DFT results

Task: estimate the DD-PBE0 on HSE06 geometries result for Y on Al's site next to interstitial H in alpha-Al2O3 [R-3c] (charge 0, spin 1/2, about C1 symmetry, nucleus: Al with 6 O at 1.87 to 1.97 Å and 1 H at 1.91 Å, 1.91 Å from the atom with the most spin) (remark: this charge is never the stable one; the isotropic part lacks core polarization).
Answer: ²⁷Al isotropic hyperfine coupling constant -29.7 MHz and axial part b of the aluminum-27 hyperfine interaction (A∥ = A_iso + 2b) 3.26 MHz

Q: What does r2SCAN give for P-4m2 InAlP2 doped with 1.4×10²¹ cm⁻³ Ge (12.5% of the In sites) (neutral dopants arranged periodically in an ordered alloy, fixed undoped r2SCAN cell, without spin-orbit interaction) (remark: not checked against measurements; one dopant per cell can't show mixed charge states)?
A: The ratio of free-carrier concentration in the host bands to dopant concentration is 0.00.

Task: estimate the DD-PBE0 on HSE06 geometries result for W_Hf-Sc_Hf in baddeleyite-type hafnium oxide (charge +2, spin 1/2, about C1 symmetry, nucleus: O with 2 Hf at 2.14 to 2.25 Å and 1 Sc at 2.18 Å, with the most spin).
Answer: ¹⁷O hyperfine coupling (A_xx + A_yy + A_zz)/3 -42.3 MHz, anisotropic ¹⁷O hyperfine coupling constant b (A∥ = a + 2b) -122 MHz, ¹⁷O quadrupole coupling constant -14.5 MHz and Voronoi spin population of the atom 0.826 electrons

Q: What does RPBE give for N diffusion along the coincidence interface of Ru(0001) with β-Si3N4(0001) (matched at 25:3 surface cells, rotated by 30°, Si3N4 strained by 2.6% and 2.6%) (remark: the same calculation in r2SCAN missed its lab check; an idealized interface)?
A: The interstitial N migration energy along [2-1-10] is 2.41 eV and the interstitial N migration energy along [01-10] is 2.41 eV.

Q: What does LAK on r2SCAN geometries give for the F-43m phase of BAs with C-for-As substitution at 6.25% of the As positions (doping level 2.3×10²¹ cm⁻³) (regularly spaced neutral dopants, constrained to the pristine r2SCAN cell, no SO coupling) (remark: the same calculation in HSE06 missed its lab check)?
A: The calculated Δ(E_C − E_V) on doping for the host-like band edges is -0.006 eV.

Task: estimate the ωB97M-V/C-PCM//B3LYP-D4 result for Si–N bond cleavage in Si(NHSiH3)(NH2)2-NHSiH3 (a silicon nitride cluster model) by HF2⁻ with NH4⁺ in aqueous solution (associative reaction path, 1 M etchant as a preformed complex, 3 added explicit waters) (remark: this method missed its lab check; in ωB97M-V/SMD it lies below a neighboring minimum, so is no barrier from that side).
Answer: free energy of the H-transfer transition state TS4 relative to the isolated reactants at 25 °C -11.0 kJ/mol

Task: estimate the r2SCAN result for an In atom (bonded to 5 O; 3.28 Å from the defect) at interstitial H (charge +1; as a hydroxyl; nearest metals Zn at 2.3 Å, Zn at 2.4 Å, In at 2.7 Å, Zn at 2.9 Å and In at 2.9 Å) in a-In-Zn-O (cation ratio In:Zn = 2:1) (remark: not checked against measurements; a learned potential made the glass; without the cell's charged background, about 0.2 eV higher per unit of positive charge; with the core hole its sign may differ).
Answer: initial-state In 1s core-level shift (CLS) from the mean In binding energy in the defect-free film -0.50 eV and initial-state In 1s core-level binding energy shift relative to the same atom in the defect-free structure 0.07 eV

Task: estimate the r2SCAN+rVV10 result for a wurtzite-phase Ga0.67Sc0.33N (0001) layer between two grounded Al-terminated NiAl (001) contacts (8 cation monolayers, alloy ordered with zigzag chains of the minor cation, misfit taken up by straining the CsCl-type NiAl, atomically abrupt interfaces, no domain walls) (remark: not checked against measurements).
Answer: out-of-plane electric field E_film (negative if opposed to the polarization P) 5.8 MV/cm

Task: estimate the HSE06 on r2SCAN geometries result for an O atom (bonded to 2 In and 2 Zn at 1.97 to 2.22 Å) in amorphous multicomponent oxide with In, Ga and Zn cations in a mole ratio of 5:1:6 (non-defective cell, melt-quench realization 5) (remark: such values missed their lab check; a learned potential made the glass).
Answer: ¹⁷O NMR quadrupolar coupling parameter C_Q 3.12 MHz

Q: What does RPBE//rev-vdW-DF2 give for CH3CH2I adsorbed on Mo(110) precovered with 1.1 PhMe per nm² (cell cross-section 1.75 nm^2) (remark: the same calculation in rev-vdW-DF2 missed its lab check on clean surfaces)?
A: The adsorption energy, with more negative values meaning stronger binding is -0.41 eV.

Q: What does HSE06 give for Rh on Ga's site in zinc-blende GaAs [F-43m] (net spin 1 μB at charge +1 and 2 μB at charge 0) (remark: the spin is unsure; such energies were too low in their lab check)?
A: The vertical transition energy for radiative electron capture, initial charge state +1 is 0.83 eV, the Franck-Condon photoionization energy for electron release from charge 0 is 1.11 eV, the vertical emission energy for radiative hole capture at charge state 0 is 0.24 eV and the vertical photoionisation energy for hole release from charge state +1 is 0.52 eV.

Task: estimate the r2SCAN+rVV10 result for the band of the torsion of OH bonded to Ga (mixed with the rock of CH3 bonded to Sn; one mode per cell) at the reacting site after the step O-SnMe3* + H2O → O-SnMe2(OH)* + CH4 (earlier: SnMe4 binds at O-H and loses Me as CH4) on a-InGaZnO4 surface at a coverage of 6.9 OH/nm² (supercell cross-section 1.2 nm²) (remark: such values missed their lab check in r2SCAN+rVV10; one small patch, and a learned potential made the glass; the product may have lower forms).
Answer: ν̃_harm 729 cm-1 and vibrational wavenumber in the harmonic approximation with hydrogen exchanged for deuterium 511 cm-1

Task: estimate the r2SCAN+rVV10//rev-vdW-DF2 result for the reaction CHC* → CH* + C* on Al-terminated Ni2Al3(10-11) (remark: the same calculation in rev-vdW-DF2 missed its lab check).
Answer: transition-state energy relative to the adsorbed reactant 1.39 eV

Task: estimate the r2SCAN ΔSCF on r2SCAN+rVV10 geometries result for an O atom (bonded to Ru, and to Ti of the surface; one of 2 alike) of intact adsorbed RuO4 on chlorinated rutile TiO2(110), with 2.6 terminal Cl and 2.6 bridging Cl per nm² (coverage 0.87 per nm²) (remark: its lab check passed, but had no case like this).
Answer: O 1s initial-state shift vs. the substrate line 2.14 eV

Q: What does r2SCAN give for antipolar orthorhombic (Pbca) ZrO2 with Gd on 12.5% of the cation sites and compensating vacancies on 3.12% of the O sites (clamped to the polar phase's (111) plane at +2% biaxial strain, in its own lowest orientation, one quasi-random Zr28Gd4O62 cell) (remark: not checked against measurements)?
A: The min(a_pc, b_pc, c_pc) is 5.154 angstrom, the intermediate pseudocubic lattice constant is 5.211 angstrom and the longest pseudocubic lattice constant is 5.316 angstrom.

Task: estimate the r2SCAN on HSE06 geometries result for Pd_Si in β-silicon nitride (charge +1, spin 1/2, about Cs symmetry, nucleus: Pd with 4 N at 1.83 to 1.98 Å, part of the defect and with the most spin) (remark: transition-metal guests' couplings missed their lab check; the orbital term is left out, and may be large).
Answer: axial term (A∥ − a)/2 of the hyperfine interaction with the palladium-105 nucleus 15.0 MHz